DFT results

[DFT (PBEsol)] Ir1 Rh1 Si2 Zn4 (P6̄m2, hexagonal): compression modulus = 161 GPa
[DFT (PBEsol)] In4Sb3AsSn4S4 (R3m): cell volume per atom = 28.9 Å^3/atom
[HSEsol] Ag4 Al5(001) surface (P1̄, triclinic), 13.5 Å thin film: work function Φ = 4.47 eV
[r2SCAN meta-GGA] Al2 Hf3 Nb1(112̄0) surface (P3̄m1, trigonal), 9.5 Å thin film: DOS within ~0.2 eV of EF = 0.777 states/eV per atom
[r2SCAN meta-GGA] Ta2 Ti1 W5 (I4/mmm, tetragonal), neutral W monovacancy (V(W)) (next to 8 W), 32 atoms per supercell, pure elements as reference: E_f = 5.15 eV
[r2SCAN meta-GGA] manganese mononitride (MnN) (I4/mmm, tetragonal), P-on-N substitution (P(N)), 1/16 substitution: DOS within ~0.4 eV of EF = 0.301 states/eV per atom, spin polarization P close to the Fermi level = 2.25 %, maximum local spin moment = 3.568 Bohr magnetons
[r²SCAN+D3(BJ)] Cs4 O4 Rh1(100) surface (I4/m, tetragonal), 4.3 Å thin film (remark: not the ground state): maximum local spin moment = 1.441 Bohr magnetons
[HSEsol] barium disilicide (BaSi₂) (P4₃32, cubic), As-on-Si substitution (As(Si)), 1/16 substitution: calculated E_gap (HOMO-LUMO) = 0.000 eV